DFT results

transition-state theory on PBEsol predicts that an individual Au atom on the (110) surface of Ir (remark: the same calculation in r2SCAN+rVV10 missed its lab check on barriers) has a rate per path of hopping in the second easiest direction (25 °C) of 7.9e-06 s⁻¹, a rate per path of hopping in the second easiest direction (100 °C) of 0.026 s⁻¹, a rate per path of hopping in the second easiest direction (250 °C) of 260 s⁻¹ and a rate per path of hopping in the second easiest direction (400 °C) of 43000 s⁻¹.
RPBE//rev-vdW-DF2 gives CCC* dissociation into C2* and C* on the Al/Ru-terminated RuAl(110) surface an activation barrier from the adsorbed reactant of 1.02 eV.
rev-vdW-DF2 on r²SCAN+rVV10 geometries gives one N atom on free-standing graphene with a divacancy whose 4 rim atoms each carry one H (remark: barely checked against measurements; a lower state that displaces an atom of the sheet isn't counted) a binding energy (at its deepest site, against the free atom, positive if bound) of 1.91 eV, an energy relative to ½ N2 (at its deepest site) of 3.21 eV and an energy relative to an adatom on the pristine sheet (at its deepest site) of -1.13 eV.
finite-field PBEsol predicts that those unreacted O-H bonds that were held in place (4 per cell) around the step O-H* + SiMe2(NMe2)2 → O-SiMe2(NMe2)* + HNMe2 on low-cristobalite SiO2(101) (single-silanol coverage: 4.9 nm⁻²) (1.6 nm² cell) (remark: not checked against measurements; the product may have lower forms; each bond is taken as a local mode) has a summed infrared intensity of their stretches (after the step, field normal to the surface) of 19 km/mol.
r²SCAN+rVV10 gives the removal of one surface atom as Rh(g) on initially bare Rh(100), after adsorbing 13.9 Br per nm² (1.15 nm² cell) (remark: not checked against measurements; a rebuilt layer, which a real surface needn't reach; an upper bound; its electronic state is in doubt; r2SCAN+rVV10's magnetism here may be an artefact) a removal energy (at the easiest site found, with any ligands taken from the surface) of 6.09 eV.
PBE0-D3(BJ)/SMD//B3LYP-D4 with no outer waters predicts that the aqueous conversion of [Fe(C4H4O6)(OH)(H2O)3]⁻ (distorted trigonal bipyramidal, quintet, ligand bound by 1 carboxyl O, protonated at alcohol O ×2) to [Fe(C4H3O6)(H2O)3]⁻ (octahedral, quintet, ligand bound by 1 alcohol O, 1 alcohol OH and 1 carboxyl O, protonated at coordinated alcohol O) (balanced by liquid water; ligand, in any protonation state: L-tartrate) (remark: not checked against measurements) has a standard Gibbs energy change at 25 °C of 7.9 kJ/mol.
LAK on r²SCAN geometries gives GaN (P63mc) with Sb on 1.39% of the N sites (6.1×10²⁰ cm⁻³) (periodic array of neutral dopants, at the undoped r2SCAN lattice, no spin-orbit coupling) (remark: the same calculation in HSE06 missed its lab check; other states lie between the host-like edges) a calculated change in the band gap on doping (between the host-like band edges) of 0.127 eV.
LAK on r²SCAN geometries gives a Ga atom (neighbours O at 1.85, 1.87, 1.88 and 2.24 Å; H at 1.71 Å; nearest metal In at 3.02 Å; 1.71 Å from the defect) at an O vacancy holding two H (charge 0; as two H on metals; the missing O was bonded to 1 In and 2 Ga; nearest metals Ga at 2.1 Å, In at 2.1 Å, Ga at 2.4 Å, Ga at 3.2 Å and In at 3.7 Å) in a-In–Ga–Zn–O with cation ratio In:Ga:Zn = 3:2:1 (remark: such values missed their lab check; a learned potential made the glass) a quadrupole coupling C_Q of ⁷¹Ga of -5.1 MHz and a field-gradient asymmetry η of 0.55.